DFT results

DFT-PBEsol predicts that a (010)-oriented orthorhombic Ba2GeSi3 surface (Imm2) (4.7-Å-thick slab) has a density of electronic states g(E) within roughly 0.2 eV on either side of the Fermi level of 0.530 states/eV per atom.